Simulation summary

Compound; Case; Theory; Remark; Result
amorphous Ta2O5; reaction Ta-O + H2 → Ta-H + H-O of one molecule with one Ta-O bond, at one 1.98 Å bond picked for a low transition state and for a low product, with the attacked Ta bonded to 5 O, and the leaving O to 2 Ta at an angle of 105° to the bond, at the transition state; r²SCAN+rVV10; "a learned potential made the glass; other bonds change too; reducing the cations instead may be far more favourable; the attacked bond doesn't fully break"; "Bader charge on the attacked Ta atom 2.92 e; Bader charge of the leaving oxygen -1.25 e; net Bader charge on the reacting molecule's attacking H -0.48 e; Bader effective charge of the H atom that undergoes transfer 0.51 e"
amorphous-phase Ta3N5; reaction Ta-N + HF → Ta-F + H-N of one molecule with one Ta-N bond, at one 2.08 Å bond picked for a low transition state, with the attacked Ta bonded to 6 N, and the leaving N to 3 Ta at angles of 90° and 100° to the bond, before the molecule comes; r²SCAN+rVV10; a learned potential made the glass; "Bader charge on the attacked Ta atom 2.56 e; Bader charge of the leaving nitrogen -1.49 e"